DFT results

With DFT (PBEsol), we obtain for InAl2Sb3 (space group P3m1, no. 156) a calculated direct gap Eg,dir of 0.520 eV.